DFT results

Compound, Symmetry, Case, Theory, Remark, Result
h-BN, P63/mmc, interstitial Si, r2SCAN+rVV10, the spin is unsure; a lower state may be missing, Si local moment for q = +1 (PAW sphere) 0.24 Bohr magnetons; Si local moment for q = 0 (PAW sphere) 0.45 Bohr magnetons; Si local moment for q = -1 (PAW sphere) 0.21 Bohr magnetons; Si local moment for q = -3 (PAW sphere) 0.20 Bohr magnetons
rutile F2Mg, "P4_2/mnm, #136", Si_{i} center, DFT (r2SCAN), the spin is unsure; a lower state may be missing, Si local moment for q = +1 (PAW sphere) 0.30 Bohr magnetons; Si local moment for q = -1 (PAW sphere) 0.27 Bohr magnetons; Si local moment for q = -3 (PAW sphere) 0.24 Bohr magnetons